Computed values

## Ru in place of one Ni atom 5.2 Å below the ferromagnetic Ni(100) surface
BEEF-vdW on rescaled rev-vdW-DF2 geometries results
remark: the same calculation in rev-vdW-DF2 missed its lab check on pure metals
substitution energy (Ru taken from solid Ru, Ni returned to ferromagnetic solid Ni): 0.44 eV

## 4H-SiC (P63mc), B on Si's site next to interstitial F, 4H polytype, charge 0, on the Si site with 4 C at 1.89 to 1.90 Å, atom: F with 1 C at 1.49 Å and 1 B at 1.52 Å, part of the defect
r2SCAN results
Bader charge of F (ground state): -0.77 e

## reaction Mo(CH3C(CH2)(CH3)N)((CH3)3CN)(N(CH3)2)2* → Mo((CH3)3CN)(N(CH3)2)2* + CH3C(CH2)(CH3)N* on Si-terminated Mo3Si(110)
harmonic transition-state theory on rev-vdW-DF2 results
remark: this method missed its lab check on barriers
log10 of the forward rate constant in s⁻¹ (200 °C): -0.4
log10 of the forward rate constant in s⁻¹ (300 °C): 2.0
log10 of the forward rate constant in s⁻¹ (400 °C): 3.7
log10 of the backward rate constant in s⁻¹ (300 °C, per site at unit coverages): -2.4

## adsorbed cyclo-CH<sub>2</sub>CH<sub>2</sub>CHCHCH on the (10-15) surface of ruthenium
RPBE//rev-vdW-DF2 results
remark: the same calculation in rev-vdW-DF2 missed its lab check
formation energy (against CH4(g) and H2(g)): 4.72 eV

## intact In–O bond close to the interface between amorphous SiO<sub>2</sub> and the amorphous InGaZnO<sub>4</sub> beneath it (model 2), 0.2 Å into the amorphous SiO2 from interface 2, total charge 0, reaction: In-O + H2 → In-H + H-O
r2SCAN results
remark: one path at one site in one model; may include a change elsewhere in the stack; not checked against measurements
forward barrier: 1.32 eV
reverse barrier: 0.17 eV
reaction energy (final less initial state): 1.15 eV

## vacant O site in amorphous In–Zn oxide (In:Zn = 5:1), 19 sampled sites that can trap electrons, Fermi level at the conduction band minimum
HSE06 (relaxed in HSE06) results
remark: a learned potential made the glass; not checked against measurements
share of sites whose stable charge is +2: 84 %
share of sites whose stable charge is 0: 16 %

## low-density amorphous structure of InGaZnO<sub>4</sub> at 4.75 grams per cubic centimetre, O atom (bonded to 1 In, 1 Ga and 2 Zn; 3.20 Å from the defect) at interstitial H (charge +1; as a hydroxyl; nearest metals Ga at 2.2 Å, Zn at 2.3 Å, Zn at 2.4 Å, In at 3.1 Å and Ga at 3.1 Å)
LAK on r²SCAN geometries results
remark: such values missed their lab check; a learned potential made the glass; includes a lasting rearrangement of the glass
quadrupole coupling C_Q of ¹⁷O: -2.65 MHz

## ZrNi<sub>2</sub>Si<sub>2</sub> (I4/mmm, tetragonal), averaged over orientations, single crystal with fully diffuse surfaces
PBEsol + a Boltzmann size-effect model results
remark: not checked against measurements; its bulk resistivity comes from a calculation that missed its lab check
thin-film resistivity at 295 K (5 nm thick): 23.0 μΩ cm
thin-film resistivity at 295 K (10 nm thick): 18.1 μΩ cm
thin-film resistivity at 295 K (20 nm thick): 15.4 μΩ cm
thin-film resistivity at 295 K (50 nm thick): 13.9 μΩ cm

## zinc- and zirconium-codoped wurtzite AlN, with 8.33% and 8.33% of cation sites occupied, respectively, (0001) film at -2% biaxial strain, one quasi-random Al40Zn4Zr4N48 cell
LDA results
remark: the same calculation in r2SCAN+rVV10 missed its lab check
electromechanical coupling kt²: 6.0 %

## rutile SnO<sub>2</sub>, aluminum dopant on a tin site, in its lowest form at each charge
HSE06 results
remark: not checked against measurements
transition level above valence band (+1/0): 0.28 eV
pressure coefficient of the transition level's height above the valence band (+1/0): -10 meV/GPa
pressure coefficient of the transition level's depth below the conduction band (+1/0): 65 meV/GPa

## Zr<sub>2</sub>Cd (I4/mmm, tetragonal), r2SCAN structure
r²SCAN + SOC results
product ρλ of resistivity and mean free path (constant mean free path, along a): 11.5 ×10⁻¹⁶ Ω m²
product ρλ of resistivity and mean free path (constant mean free path, along c): 17.8 ×10⁻¹⁶ Ω m²
product ρλ of resistivity and mean free path (constant mean free path, from the conductivity's mean over directions): 13.0 ×10⁻¹⁶ Ω m²

## surface step SiH<sub>2</sub>F<sub>2</sub>(ads) → SiHF<sub>2</sub>(ads) + H(ads) on CsCl-structured RuSi(110) with mixed Ru/Si termination
harmonic transition-state theory on r²SCAN+rVV10//rev-vdW-DF2 results
remark: the same calculation in rev-vdW-DF2 missed its lab check on barriers; it probably has a faster way to split
log10 of the forward rate constant in s⁻¹ (200 °C): 9.0
log10 of the forward rate constant in s⁻¹ (300 °C): 9.9
log10 of the forward rate constant in s⁻¹ (400 °C): 10.4
log10 of the backward rate constant in s⁻¹ (300 °C, per site at unit coverages): 10.0
log10 of the reaction probability per collision from the gas (300 °C): 0.0